With HSE06+D3(BJ), we obtain for HSbS2 (C2/m) (+2.4% biaxial strain in the (010) plane, other dimensions held) a calculated smallest valence-to-conduction band gap at the same k-point of 2.200 eV, a strain energy of 3.502 meV per atom and a ⟨σ∥⟩ (tension positive) of 1.057 GPa.